Computed values

atomic O coadsorbed with 7.1 preadsorbed N atoms per nm² on Mo(110), 1.12 nm² cell; RPBE//rev-vdW-DF2 (remark: the same calculation in rev-vdW-DF2 missed its lab check on clean surfaces; the layer rearranges into a higher form than its reference, and a lower one may exist); formation energy (against H2O(g) and H2(g)) -0.88 eV; change in adsorption energy from the clean surface (positive if weaker) 0.52 eV